Calculated properties

compound & symmetry & system & functional & remark & electron effective mass [m_e] & measured \\
\hline
C₂H₈BrN & C2/m, #12 & at the lattice parameters of C₂H₈IN & r2SCAN+D4 & - & 0.88 & - \\
Cs2TaSBr5 & I4mm & - & r2SCAN & doubtful & 1.48 & - \\
TlAuCl₄ & C2/m, #12 & - & SCAN & - & 0.97 & - \\
GaY₆ScN₈ & P3m1, #156 & - & LDA & - & 0.46 & - \\
Kr & Im3̄m, #229 & - & LDA (VWN) & - & 0.52 & Kr (solid, Fm-3m): electron mass = 0.5 m_e (from Wannier series of methyl iodide impurity, impurity absorption spectra) \\
HfCs₂F₄Cl₂ & C2/m, #12 & - & TM & doubtful: it relaxed to a cell whose proportions differ from the given one's by over 8% & 1.86 & - \\
HgB2GeO6 & R-3 & -2.25% biaxial strain in the (11-20) plane & rSCAN & - & 0.49 & - \\
Sn₂PbRb₂Se₄ & C2/m, #12 & - & SG4 & doubtful & 0.30 & - \\
FeLiBr₂I₂ & C2, #5 & - & r2SCAN & - & 4.90 & - \\
C₆H₈O₄ & P1, #1 & under biaxial strain of +2.4% in the (010) plane & rVV10 & doubtful & 2.94 & - \\
B₂PAs & I4̄2d, #122 & +1.6% uniaxial deformation along [001], cell otherwise fixed & HSE06 & - & 0.29 & - \\
CrCa₂SbO₆ & C2/m, #12 & - & PBEsol & doubtful & 0.61 & - \\
SnHf₂S₂Se₄ & P3m1, #156 & - & GLLB-SC & - & 0.49 & - \\
PbRhZrLi & F4̄3m, #216 & - & LDA (VWN) & - & 2.77 & - \\
Cd₃PbSeTe₃ & Pmm2, #25 & under biaxial strain of +0.5% in the (001) plane & PBEsol & - & 0.25 & - \\
B₃P₂As & Pmm2, #25 & - & PBEsol & - & 0.30 & - \\
CuCsF₆ & R3̄, #148 & at the lattice parameters of CsAuF₆ & r2SCAN+rVV10+SOC & doubtful & 3.92 & - \\
C12H6N2O2S2 & P21/c & at 4 GPa & TASK & doubtful & 1.89 & - \\
NaBaAgTiS4 & I-4 & - & PBEsol & - & 1.19 & - \\
Mg2Pb2P3As & C2 & - & PBEsol+D3 & doubtful: the gap is so narrow that the bands may be inverted & 0.04 & - \\
Cd2GeSe4 & I-42m & - & MS1 & - & 0.19 & - \\
C20H16 & P-1 & at 1.5 GPa & LDA & - & 3.73 & - \\
CaHF & Pmmn, #59 & - & TASK & doubtful & 1.67 & - \\
PbCO₃ & Pmmn, #59 & at 4 gigapascals & revTPSS & - & 1.24 & - \\
Al₃B₂P₅ & I4̄m2, #119 & - & HSE06 & - & 0.35 & - \\
HfGeO₄ & Cm, #8 & - & PBEsol & doubtful: two programs disagree under PBEsol & 0.50 & - \\
AlNaSe₂ & P3̄m1, #164 & - & HSE06 & - & 0.39 & - \\
C₁₈H₁₂N₄ & P1̄, #2 & at 2 gigapascals & HISS & - & 0.93 & - \\
Lu₆TeO₁₂ & R3̄, #148 & at the lattice parameters of Bi₆TeO₁₂ & HLE16 & - & 1.52 & - \\
Pb2CdBeSe4 & P3m1 & - & optPBE-vdW & - & 0.75 & - \\
Mg₂Pb₂SSe₃ & P4mm, #99 & at 6 gigapascals & GLLB-SC & - & 0.37 & - \\
SnHf₃S₇Se & P3m1, #156 & - & LDA & - & 0.50 & - \\